Computed values

amorphous oxide with a metal composition of In:Ga:Zn = 1:3:2, O atom (neighbours Ga at 1.85 Å (which has 4 O), Ga at 1.86 Å (4 O), In at 2.30 Å (6 O); 2.38 Å from the defect) at an O vacancy (charge 0; the missing O was bonded to 1 In and 3 Ga; nearest metals Ga at 1.4 Å, Ga at 1.5 Å, Ga at 2.4 Å, In at 2.4 Å and Ga at 3.2 Å)
functional: LAK with a full core hole on r²SCAN geometries
remark: such values missed their lab check; a learned potential made the glass
O K-edge XANES onset shift (same atom, with defect minus without): -0.09 eV
shift of the intensity-weighted mean energy of the O K-edge absorption vs. the same atom with the defect absent: -0.21 eV

low-density non-crystalline InGaZnO<sub>4</sub> (mass density 5.24 g/cm³), O atom (neighbours Zn at 1.82 Å (which has 3 O), Ga at 1.88 Å (4 O), Zn at 1.90 Å (4 O); 2.99 Å from the defect) at an O vacancy (charge 0; the missing O was bonded to 2 Ga and 1 Zn; nearest metals Ga at 1.6 Å, Ga at 1.7 Å, Zn at 2.6 Å, Ga at 3.3 Å and Zn at 3.5 Å)
functional: r²SCAN with half a core hole
remark: such values missed their lab check; a learned potential made the glass
O K-edge XANES onset shift (same atom, with defect minus without): -0.86 eV
shift of the intensity-weighted mean energy of the O K-edge absorption vs. the same atom with the defect absent: 0.07 eV